Simulation summary

Crystal  Space group  System  Functional  Remark  Isotropic ¹¹⁹Sn hyperfine coupling a [MHz]  Axial ¹¹⁹Sn hyperfine coupling b (A∥ = a + 2b) [MHz]
rutile SnO2  P42/mnm  Ca on Sn's site, charge -1, spin 1/2, about Cs symmetry, nucleus: Sn with 6 O at 2.05 to 2.07 Å, 4.72 Å from the atom with the most spin, mean of 2 alike  PBEsol on HSE06 geometries  the isotropic part lacks core polarization  27.3  -0.26